{"compound": "MgO", "space_group": "Fm-3m", "system": "Ga on Mg's site next to Ti on Mg's site, charge 0, spin 1/2, about C2v symmetry, nucleus: O with 4 Mg at 1.90 to 2.15 Å and 1 Ti at 2.05 Å, 2.05 Å from the atom with the most spin, mean of 2 alike", "method": "HSE06", "remark": "this charge is never the stable one", "smallest-magnitude principal value of the ¹⁷O hyperfine tensor [MHz]": 13.7, "¹⁷O HFC principal value Aii (second largest in magnitude) [MHz]": 17.1, "oxygen-17 hyperfine interaction tensor eigenvalue farthest from zero [MHz]": 24.4, "core-polarization contribution to the ¹⁷O isotropic hyperfine coupling constant [MHz]": 0.11}
{"compound": "monoclinic ZrO2", "space_group": "P21/c", "system": "Co on Zr's site, charge -1, spin 2, about C1 symmetry, nucleus: O with 3 Zr at 2.12 to 2.25 Å and 1 Co at 2.30 Å, 2.3 Å from the atom with the most spin", "method": "HSE06", "smallest-magnitude principal value of the ¹⁷O hyperfine tensor [MHz]": -4.59, "¹⁷O HFC principal value Aii (second largest in magnitude) [MHz]": -4.99, "oxygen-17 hyperfine interaction tensor eigenvalue farthest from zero [MHz]": -12.2, "core-polarization contribution to the ¹⁷O isotropic hyperfine coupling constant [MHz]": 1.66}
{"compound": "β-Ga2O3", "space_group": "C2/m, No. 12", "system": "Al_Ga-Ca_Ga, charge 0, spin 1/2, on the Ga site with 6 O at a mean 2.00 Å and the Ga site with 6 O at a mean 2.00 Å, about C1 symmetry, nucleus: O with 2 Ga at 1.87 to 1.88 Å and 1 Al at 1.90 Å, 2.6 Å from the atom with the most spin", "method": "HSE06", "smallest-magnitude principal value of the ¹⁷O hyperfine tensor [MHz]": -2.45, "¹⁷O HFC principal value Aii (second largest in magnitude) [MHz]": -2.79, "oxygen-17 hyperfine interaction tensor eigenvalue farthest from zero [MHz]": -41.7, "core-polarization contribution to the ¹⁷O isotropic hyperfine coupling constant [MHz]": 10.8}
{"compound": "sapphire (Al2O3)", "system": "Y_Al-O_i, charge +2, spin 1, about C1 symmetry, nucleus: O with 3 Al at 1.90 to 2.17 Å, 1 O at 2.08 Å and 1 Y at 2.35 Å, 4.87 Å from the atom with the most spin", "method": "HSE06", "smallest-magnitude principal value of the ¹⁷O hyperfine tensor [MHz]": 21.6, "¹⁷O HFC principal value Aii (second largest in magnitude) [MHz]": 21.6, "oxygen-17 hyperfine interaction tensor eigenvalue farthest from zero [MHz]": -120, "core-polarization contribution to the ¹⁷O isotropic hyperfine coupling constant [MHz]": 40.0}
{"compound": "alpha-quartz GeO2", "space_group": "P3_121, No. 152", "system": "S_O, charge +1, spin 1/2, about C1 symmetry, nucleus: O with 2 Ge at 1.72 to 1.77 Å, 3.09 Å from the atom with the most spin", "method": "HSE06", "remark": "a lower, rearranged state exists", "smallest-magnitude principal value of the ¹⁷O hyperfine tensor [MHz]": 3.04, "¹⁷O HFC principal value Aii (second largest in magnitude) [MHz]": 3.46, "oxygen-17 hyperfine interaction tensor eigenvalue farthest from zero [MHz]": -4.50, "core-polarization contribution to the ¹⁷O isotropic hyperfine coupling constant [MHz]": 1.81}
{"compound": "rutile SnO2", "space_group": "P4_2/mnm, No. 136", "system": "Hg_Sn, charge 0, spin 1, about D2h symmetry, nucleus: O with 3 Sn at 2.06 to 2.07 Å, 4.68 Å from the atom with the most spin, mean of 2 alike", "method": "HSE06", "smallest-magnitude principal value of the ¹⁷O hyperfine tensor [MHz]": -2.29, "¹⁷O HFC principal value Aii (second largest in magnitude) [MHz]": -2.30, "oxygen-17 hyperfine interaction tensor eigenvalue farthest from zero [MHz]": -9.41, "core-polarization contribution to the ¹⁷O isotropic hyperfine coupling constant [MHz]": 1.86}
{"compound": "HfZrO4", "space_group": "Pc", "system": "Ga on Hf's site next to Ta on Hf's site, polar orthorhombic phase, Hf and Zr in alternate (001) planes, charge -1, spin 1/2, about C1 symmetry, nucleus: O with 1 Ta at 2.04 Å, 1 Zr at 2.13 Å and 1 Hf at 2.15 Å, 2.04 Å from the atom with the most spin", "method": "HSE06", "smallest-magnitude principal value of the ¹⁷O hyperfine tensor [MHz]": -3.34, "¹⁷O HFC principal value Aii (second largest in magnitude) [MHz]": 7.25, "oxygen-17 hyperfine interaction tensor eigenvalue farthest from zero [MHz]": 8.46, "core-polarization contribution to the ¹⁷O isotropic hyperfine coupling constant [MHz]": 0.96}
{"compound": "monoclinic HfO2", "system": "W_Hf-O_i, charge -1, spin 1/2, about C1 symmetry, nucleus: O with 3 Hf at 2.17 to 2.27 Å and 1 W at 2.25 Å, 2.25 Å from the atom with the most spin", "method": "HSE06", "smallest-magnitude principal value of the ¹⁷O hyperfine tensor [MHz]": 0.47, "¹⁷O HFC principal value Aii (second largest in magnitude) [MHz]": 2.20, "oxygen-17 hyperfine interaction tensor eigenvalue farthest from zero [MHz]": -7.26, "core-polarization contribution to the ¹⁷O isotropic hyperfine coupling constant [MHz]": 0.83}